First-principles data

## Cd1 Mg1 Se3 Zn1 [P3m1], neutral vacancy on the Mg sublattice (site 2 of 2), 48-atom simulation cell
DFT-r2SCAN results
mean radial shift ⟨Δr⟩ of the defect's first neighbours (negative if inward): -0.111 Å
largest displacement magnitude among host-lattice atoms: 0.290 Å

## Co4 Cu1 Ti1 [F-43m], neutral Co-on-Ti antisite defect, 24-atom simulation cell
DFT-r2SCAN results
remark: doubtful
mean radial shift ⟨Δr⟩ of the defect's first neighbours (negative if inward): -0.022 Å
largest displacement magnitude among host-lattice atoms: 0.023 Å